First-principles data

DFT-PBEsol run on Ba2SrUO6 (space group R-3), neutral Ba vacancy, 30-atom cell finished: average outward breathing displacement of the defect's nearest neighbours = 0.244 Å, largest host-atom relaxation distance = 0.260 Å
DFT (r2SCAN) run on Ru₅Cr (space group No. 8), neutral vacant Ru site (site 2 of 5), 36-atom supercell finished: density of states N(E) averaged over approximately EF ± 0.4 eV = 0.915 states/eV per atom
PET-OMAD-S (machine-learned potential) run on (0 1 0)-oriented Sc₄N₂Se₃ surface (space group No. 12), 7.3-Å-thick slab finished: surface energy per unit area = 1.1 J m-2
DFT-PBEsol run on (1 0 0)-oriented TiAg₂MgS₄ surface (space group No. 82), 5.6-Å-thick slab finished: EA = 4.3 eV
MACE-MPA-0 (machine-learned potential) run on ordered MgSn₀.₅Si₀.₅As₂ (space group No. 82) finished: volume per atom = 26 Å³ per atom
hybrid DFT (HSE06) run on Al₃Cu₃Ni₂ (space group No. 189) finished: density of states N(E) averaged over approximately EF ± 0.4 eV = 0.218 states/eV per atom
DFT (r2SCAN) run on (0 1 0)-oriented Au₄HfSc surface (space group No. 12), 7.0-Å-thick slab finished: surface energy per unit area = 1.9 J m-2
PBEsol+D3(BJ) run on SrLi₂AsH (space group No. 63), neutral vacant Sr site, 40-atom supercell finished: maximum site-projected spin moment = 0.000 Bohr magnetons